At the ωB97M-V/SMD//B3LYP-D4 level, aqueous-phase acidic hydrolysis of the silicon–nitrogen bond by H3O⁺ in silicon nitride modeled as the SiF3-N(SiH3)2 cluster (2 additional explicit H₂O, etchant at 1 mol L⁻¹, associative reaction path) (remark: this method missed its lab check) shows a ΔE_elec of the reactant complex vs. separated reactants of -20.8 kJ mol⁻¹, an electronic energy of TS1 (Si–O bond formation) relative to the isolated reactants of -0.6 kJ mol⁻¹, an electronic energy of the first intermediate (adduct) relative to the separated reactants of -10.1 kJ mol⁻¹, an electronic energy of TS2 (H transfer) relative to the separated reactants of 9.1 kJ mol⁻¹, an INT2 (adduct) electronic energy relative to infinitely separated reactants of -16.5 kJ mol⁻¹ and an electronic energy of the hydrogen-transfer transition state (TS3) referenced to the infinitely separated reactants of -20.7 kJ mol⁻¹.
At the ωB97M-V/SMD//B3LYP-D4 level, the aqueous cleavage of the Ge-Ge bond of Ge(OGeH3)(GeH3)2-GeH3 (a cluster model of germanium under its native oxide) by F⁻ (3 extra explicit H2O, [etchant] = 1 M, direct route, no adduct) (remark: this method missed its lab check) shows a ΔE_elec of the reactant complex vs. separated reactants of -39.9 kJ mol⁻¹, an electronic energy change from the separated reactants to the intermediate in which the bond is broken and the central atom bears a new group of 41.3 kJ mol⁻¹, a TS2 electronic energy relative to separated reactants (Ge-O bond forming, H transfer) of 72.0 kJ mol⁻¹ and an E_elec(PC) rel. to isolated reactants of -23.1 kJ mol⁻¹.
According to ωB97M-V/SMD//B3LYP-D4, aqueous peracetic acid with HF oxidizing the Ge-Ge bond of the germanium model cluster GeH2(GeH3)-GeH3 (3 extra explicit H2O, preassociated etchant at 1 mol/L, concerted oxidation) (remark: this method missed its lab check) has a ΔE_elec of the reactant complex vs. separated reactants of -27.7 kJ mol⁻¹.
According to ωB97M-V/SMD//B3LYP-D4, the oxidation of the Cd–S bond in the CdS cluster model Cd(OH)(H2O)2-SH by Br2 in aqueous solution (extra explicit H2O: 3, etchant: 1 mol/L, reaction type: multistep oxidation) (remark: this method missed its lab check; includes the metal's uptake of water; the metal may hold too few waters) has a ΔE_elec of the reactant complex vs. separated reactants of -75.4 kJ mol⁻¹, an electronic energy of the first intermediate relative to the separated reactants (with the bond whole and no new group other than water on the metal) of -111.2 kJ/mol, a ΔEel of the second saddle point vs. separated reactants, Br-Br breaks and 2 H transfers of -105.8 kJ mol⁻¹, an electronic energy of the second intermediate relative to the separated reactants (with the bond whole and no new group other than water on the metal after the oxidant has split) of -248.6 kJ/mol, an electronic energy of the third transition state (formation of the Cd–Br bond) with respect to the isolated reactants of -239.1 kJ mol⁻¹ and an electronic energy of the third intermediate relative to the separated reactants (with the bond whole and a new group other than water on the metal after the oxidant has split) of -272.4 kJ/mol.
According to ωB97M-V/SMD//B3LYP-D4, the aqueous cleavage of the Si-Si bond of SiH2(SiH3)-SiH3 (a cluster model of silicon) by F⁻ (2 further explicit waters, etchant at 1 mol/L, associative path) (remark: this method missed its lab check) has a ΔE_elec of the reactant complex vs. separated reactants of -26.0 kJ mol⁻¹, an electronic energy of TS1 (Si–F bond formation) relative to the isolated reactants of -4.9 kJ mol⁻¹, an electronic energy of the first intermediate (adduct) relative to the separated reactants of -16.0 kJ mol⁻¹, an electronic energy of the second intermediate (bond cleaved, new group on the central atom) relative to the separated reactants of 23.1 kJ mol⁻¹, a relative electronic energy of TS3 (Si-O bond formation with one H transfer) vs. separated reactants of 36.8 kJ mol⁻¹ and an E_elec(PC) rel. to isolated reactants of -92.7 kJ mol⁻¹.
At the ωB97M-V/SMD//B3LYP-D4 level, the aqueous oxidation of the Si-Sb bond of Si(OH)3-SbH2 (a cluster model of antimony-doped silicon) by peracetic acid (single-step oxidation in 1 M etchant, 3 extra water molecules treated explicitly) (remark: this method missed its lab check) shows a ΔE_elec of the reactant complex vs. separated reactants of -40.6 kJ mol⁻¹, an electronic energy of the transition state relative to the separated reactants (Si-O forms, Sb-O forms, Si-Sb breaks, O-O breaks and H transfer) of 15.7 kJ/mol and an E_elec(PC) rel. to isolated reactants of -492.1 kJ mol⁻¹.
At the ωB97M-V/SMD//B3LYP-D4 level, aqueous Al-N scission with H2SO4 as the etching species (Al(OH)2(H2O)-NHAl(OH)2(H2O) cluster for AlN) (pathway with the new ligand coordinating to the metal first, 3 additional explicit waters, preformed etchant complex at 1 mol/L) (remark: this method missed its lab check; includes the metal's uptake of water; the metal may hold too few waters; forms with a further bridge, which can be much lower, were left out) shows a ΔE_elec of the reactant complex vs. separated reactants of -165.0 kJ mol⁻¹, an electronic energy of TS1 (Al–O bond formation) relative to the isolated reactants of -132.3 kJ mol⁻¹, a relative electronic energy of transition state 2 (Al-N scission and H transfer, separated reactants as zero) of -92.2 kJ mol⁻¹ and an E_elec(PC) rel. to isolated reactants of -221.6 kJ mol⁻¹.
At the ωB97M-V/SMD//B3LYP-D4 level, OH⁻-mediated Ge–Si bond scission in the SiGe model cluster GeH2(SiH3)-SiH3 in water (4 extra explicit H2O, [etchant] = 1 M, direct route, no adduct) (remark: this method missed its lab check) shows a ΔE_elec of the reactant complex vs. separated reactants of -25.2 kJ mol⁻¹, an electronic energy change from the separated reactants to the intermediate in which the bond is broken and the central atom bears a new group of 52.5 kJ mol⁻¹, an electronic energy of TS2 (H transfer) relative to the separated reactants of 76.9 kJ mol⁻¹ and an E_elec(PC) rel. to isolated reactants of -21.9 kJ mol⁻¹.
At the ωB97M-V/SMD//B3LYP-D4 level, OH⁻-mediated Ta–O bond scission in the Ta2O5 model cluster TaO(OH)2-OTaO(OH)2 in water (with 4 extra water molecules treated explicitly, 1 mol L⁻¹ etchant, via hydrolysis) (remark: this method missed its lab check; includes the metal's uptake of water; the metal may hold too few waters; forms with a further bridge, which can be much lower, were left out) shows a ΔE_elec of the reactant complex vs. separated reactants of -231.2 kJ mol⁻¹, a TS electronic energy relative to free reactants (Ta-O bond breaking) of -181.3 kJ mol⁻¹ and an E_elec(PC) rel. to isolated reactants of -190.5 kJ mol⁻¹.
At the ωB97M-V/SMD//B3LYP-D4 level, the aqueous cleavage of the Ge-H bond of Ge(GeH3)3-H (a cluster model of germanium) by HF with H3O⁺ (explicit solvation by 3 extra waters, 1 molar etchant in preassociated form, direct channel, not via an adduct) (remark: this method missed its lab check) shows a ΔE_elec of the reactant complex vs. separated reactants of -28.4 kJ mol⁻¹, an electronic energy of the transition state relative to the separated reactants, Ge-F forms, Ge-H breaks and 3 H transfers of 78.4 kJ mol⁻¹ and an E_elec(PC) rel. to isolated reactants of -29.3 kJ mol⁻¹.